Computed values

Formula & Case & Theory & Remark & log10 of the Cu(111)/SiOCH uptake rate ratio at 150 °C & log10 of the Cu(111)/SiOCH uptake rate ratio at 250 °C & log10 of the Cu(111)/SiOCH uptake rate ratio at 350 °C \\
\hline
clean Cu(111) vs. SiOCH modelled as methylated a-SiO₂ with 2.8 Si-CH₃/nm² and 1.4 OH/nm² & initial uptake of RuO4 after the inhibitor butanoic acid (100 Pa; a layer with a one-molecule gap in each cell wherever it stays, which leaves SiOCH with none), partial pressure of the precursor: 10 Pa & transition-state theory on optB88-vdW//r²SCAN+rVV10 (no better than guessing on published processes) & r2SCAN+rVV10 missed its lab check on sticking probabilities; first steps on ideal surfaces, not a film's selectivity; one patch of a glass that a learned potential made; the slab may have a lower form; this approach missed its lab check on selectivity; uptake on Cu(111) is rough; uptake on SiOCH may be too low & 12.0 & 10.5 & 9.3 \\